{"formula": "Te-doped GaP (F-43m, 6.25% of P sites substituted, 1.5×10²¹ cm⁻³)", "case": "periodically repeated neutral dopants, lattice constants fixed at the undoped r2SCAN values, no SOC", "xc": "DFT (r2SCAN)", "remark": "not checked against measurements", "doping-induced energy shift of the bottom level of the split CB edge manifold [eV]": -0.155, "spectral weight of the lowest sublevel of the split CBM [%]": 82, "ΔE of the second-lowest split CBM level (doped minus undoped) [eV]": 0.211, "unfolding weight of the second CBM sublevel in order of increasing energy [%]": 15}